Q: What does HSE06 give for an N dangling bond (backed by two Si) with O in place of the N near the interface of SiO2 on Si3N4 (z = 0.4 Å into amorphous Si$_3$N$_4$, with z = 0 at interface 1) (remark: one site in one model; not checked against measurements)?
A: The passivation reaction energy (negative if exothermic) exchanging atoms with O2 molecules and N2 molecules (Fermi level at mid-gap of amorphous Si3N4) is -3.79 eV.